At the DFT (r2SCAN) level, ZrVCr (Imma) shows a C_abs/V of a small sphere in water (400–700 nm) of 12 μm²/μm³ and a C_abs/V of a small sphere in water (700–1350 nm) of 3.3 μm²/μm³.